Simulation summary

compound	method	shortest Ti-C distance to the leaving ligand in the reactant [Å]	maximum Ti–C bond distance to the dissociating ligand in the undissociated reactant [Å]	total Wiberg-Mayer bond order to the dissociating ligand	total Bader charge of the departing ligand in the reactant complex [e]	electronic bond dissociation energy without fragment relaxation [kJ/mol]
gas-phase reaction TiCp2Cl2 → TiCpCl2 + Cp	PBE0-D3(BJ)	2.354	2.403	1.38	-0.31	361